Simulation summary

Within WC, a neutral Ti-on-Ru antisite in Ti2RuZn (space group P4/mmm) (32-atom cell) is found to have a DOS near EF (about ±0.4 eV) of 0.732 states/eV per atom.
Within r2SCAN, a neutral Nb vacancy (Vac_Nb) (site 4 of 4) in VNb₄C₂N₃ (space group P3m1, trigonal) (supercell of 40 atoms) is found to have a DOS near EF (about ±0.4 eV) of 0.403 states/eV per atom.
Within HSE06, Nb₂CSi (space group P6₃/mmc, hexagonal) is found to have a DOS near EF (about ±0.4 eV) of 0.286 states/eV per atom.
Within r2SCAN, a neutral O interstitial (Oᵢ) in FeLa₂MgO₆ (space group R3̄, rhombohedral) (supercell of 40 atoms) is found to have a DOS near EF (about ±0.4 eV) of 0.115 states/eV per atom, a spin polarisation of the electronic states near the Fermi level of 58.64 %, a total spin magnetic moment of the cell of 16 μB and a largest local magnetic moment (spin contribution) of 3.263 μB.